Calculated properties

formula, symmetry, method, remark, E_form [eV/atom]
Sn₃Ge₃Si₂, "R3m, no. 160", revTPSS, doubtful: it includes the strain energy of another functional's geometry, 0.14
In₂NaBr₃, "Immm, no. 71", LDA, -, -1.18
NaBaOH, P4/nmm, HSE06, doubtful: it includes the strain energy of another functional's geometry, -1.36
Rh₃Ti₂Y₂, "R3̄m, no. 166", PBEsol, -, -0.68
Rh₂MnGe₄, "P4/mmm, no. 123", HSE06, -, -0.08
scheelite-type lutetium orthoarsenate, -, HSE06, -, -2.48
RuCoPbO6, P-31c, r2SCAN-L, doubtful: it includes the strain energy of another functional's geometry, -1.16
Pd₅Y₂Si₂, "P4/mmm, no. 123", HSE06, -, -1.12
PdRhLaSbAs, "P4/nmm, no. 129", PBEsol, -, -0.99
Sn₃Te₄, "R3̄m, no. 166", HSE06, doubtful: it includes the strain energy of another functional's geometry, -0.20
PdPt₂Se₆, "P3̄1c, no. 163", rVV10, -, -0.32
In₅BAlN₇, "R3m, no. 160", PET-OMAD-S (machine-learned potential), -, 0.22